With WC, we obtain for La2Mn2O3Te2 in Immm a calculated band gap of 0.37 eV. Calculations on BeInAlSe<sub>3</sub>S in P1 with RS-DDH yield a calculated band gap of 2.83 eV.